First-principles data

According to HSE06+D3(BJ), Bi substituting for Pt (site 2 of 2) in ZrTa2Pt2Se10 (P3m1) (1 in 6) has a DOS within ~0.4 eV of E_F of 0.277 states/eV per atom. At the r2SCAN0 level, AlGa3NPAs2 (Cm) shows a cell volume per atom of 18.4 Å3/atom. According to r2SCAN meta-GGA, Y₂Rh₅P₂ (P4/mmm, tetragonal) has a lattice constant a of 4.076 Å and a lattice constant c of 8.684 Å. At the HSE12s level, the (10-10) surface of SrAu2AgZn2 (P-3m1) (15.4 Å film) shows a calculated E_gap of 0.00 eV. At the r2SCAN meta-GGA level, a neutral missing sulfur atom (v_{S}) in Co₂AuS₄ (I4₁/amd, tetragonal) (supercell of 28 atoms) shows a DOS within ~0.4 eV of E_F of 0.393 states/eV per atom. According to TASK, an ultrathin sheet of ordered MgBr₀.₅I₁.₅ (Pm, monoclinic) (thickness of 3 layers) has an electron effective mass m* of 0.42 mₑ. At the DFT (PBEsol) level, Sc₂AuGa₃(11-20) surface (P3m1, trigonal) (d_slab = 6.5 Å) shows a DOS within ~0.2 eV of E_F of 0.833 states/eV per atom. According to r2SCAN meta-GGA, a neutral cobalt antisite on the copper site (Co_{Cu}) in CuCoAs (P4/nmm, tetragonal) (supercell of 24 atoms) has a DOS within ~0.4 eV of E_F of 0.606 states/eV per atom, a spin polarization near E_F of 14.05 %, a net μ_spin per cell of 6.059 Bohr magnetons and a largest atomic spin magnetic moment of 1.915 Bohr magnetons. At the r2SCAN meta-GGA level, IrNi₅(010) surface (Cm, monoclinic) (d_slab = 3.8 Å) (remark: doubtful: the cell isn't fully relaxed) shows a γ_surf of 2.44 J m⁻². At the mBEEF level, niobium-site tungsten (W_{Nb}) in ZrTaNb₂ (P4/mmm, tetragonal) (doped with 5% tungsten) shows a DOS within ~0.4 eV of E_F of 1.439 states/eV per atom. At the HSE06 hybrid DFT level, K₂LiInAs₂(110) surface (Cmce, orthorhombic) (d_slab = 14.8 Å) shows a mean nearest-neighbour distance of 2.879 Å, a vertical distance between the film's topmost and bottommost nuclei of 13.42 Å and a minimum distance between any two atoms of 2.502 Å. According to r2SCAN meta-GGA, Ag₂GaAl₆(100) surface (C2/m, monoclinic) (d_slab = 4.2 Å) has a work function of 4.44 eV. According to r2SCAN+rVV10, molybdenum-site aluminum (Al_{Mo}) in Ba₂MoCrO₆ (Fm-3m, cubic) (1/4 substitution) has a DOS within ~0.4 eV of E_F of 0.098 states/eV per atom, a spin polarization near E_F of -85.50 %, a net μ_spin per cell of 11 Bohr magnetons and a largest atomic spin magnetic moment of 2.432 Bohr magnetons. According to r2SCAN meta-GGA, a neutral missing lead atom (v_{Pb}) (next to 3 S) in Pb₅ZnS₅Te (P1, triclinic) (24-atom supercell, referenced to the pure elements) has a ΔE_f of 2.55 eV. According to r2SCAN+rVV10, a neutral Pd vacancy (site 1 of 7) in Pt2Pd13 (P-1) (30-atom cell, Pd-rich) has a ΔE_f of 1.35 eV. At the BLYP level, Cd₃SSe₂ (Cc, monoclinic) shows a calculated E_gap of 0.84 eV. At the HSE06 hybrid DFT level, CuIn₂Sb₂ (P2₁/c, monoclinic) shows a calculated E_gap of 0.00 eV. At the r2SCAN+D3(BJ) level, a neutral tantalum antisite on the hafnium site (Ta_{Hf}) in HfTaSSe₃ (P3m1, trigonal) (supercell of 24 atoms) shows an average outward relaxation of the first-neighbor shell around the defect of -0.040 Å and a largest host-atom relaxation distance of 0.044 Å. At the r2SCAN+D3(BJ) level, RbPS₃(110) surface (Immm, orthorhombic) (d_slab = 16.1 Å) shows a CBM depth below vacuum of 3.18 eV. According to HSE06 hybrid DFT, silicon-site germanium (Ge_{Si}) (9-fold site) in pentaniobium trisilicide (Fmmm, orthorhombic) (1/12 substitution) has a DOS within ~0.4 eV of E_F of 0.324 states/eV per atom. According to B1WC, K2SrCdBi2 (P-4m2) has a cell volume per atom of 37.4 Å3/atom. At the HSE06 hybrid DFT level, FeCo₃Ni₂ (C2/m, monoclinic) (remark: doubtful: it includes the strain energy of another functional's geometry) shows a formation energy from the elements of -0.09 eV atom⁻¹. At the r2SCAN meta-GGA level, Zr₄C₃O (Cmmm, orthorhombic) shows a formation energy from the elements of -1.58 eV atom⁻¹. According to DFT (PBEsol), BaSr₅O₆ (C2/m, monoclinic) (remark: doubtful) has a hole effective mass (harmonic mean over directions) of 1.086 mₑ.